Co at the Cu/TiN coincidence phase boundary with (111) planes facing each other and N-terminated TiN, A = 0.66 nm² per solute, coincidence lattice of 4:3 surface meshes, azimuthal rotation 30°, TiN strained by -2.4% and -2.4%; r2SCAN (remark: this method missed its lab check; an idealized interface, with no sites tried inside the TiN); Rice-Wang change in cleavage work per impurity atom (negative when embrittling), impurity left on the TiN side of the cleaved interface: -0.89 eV; shift in the work of separation per unit interface area due to segregation, for cleavage leaving the solute on TiN: -0.21 J m⁻²
the gas-phase reaction RuF4 → RuF3 + F; PBE0-D3(BJ); initial-state Ru-F bond length for the ligand that is lost: 1.836 Å; total Wiberg-Mayer bond order to the leaving ligand: 0.72; relaxed force constant of the dissociating bond: 455 N/m; q_Bader(LG), reactant (LG = leaving group): -0.56 e; electronic dissociation energy to frozen fragments: 365 kJ mol⁻¹
P at the Σ11 (113)[1-10] symmetric tilt grain boundary in fcc Ir, on Ir sites, solute coverage 1.17 atoms/nm²; PBEsol+SOC + Landauer transport (remark: the same calculation in r2SCAN missed its lab check on pure metals' clean boundaries; may not be converged); additional specific resistance due to the solute: 0.071 fΩ m²; area-specific resistance: 0.399 fΩ m²; average electron reflection coefficient: 43.6 %; area-normalised Landauer conductance, G/A: 1.093 ×10¹⁵ S/m²
V_N in a TiN(001)/m-HfO2(010)/TiN(001) stack, in the electrode, 4.2 Å from interface 1, coordinated by 6 Ti, 9.4×10¹³ cm⁻²; r2SCAN (remark: one site in one model; not checked against measurements); formation energy at the Fermi energy of the electrode, using the N2 molecule as the chemical potential reference: 2.82 eV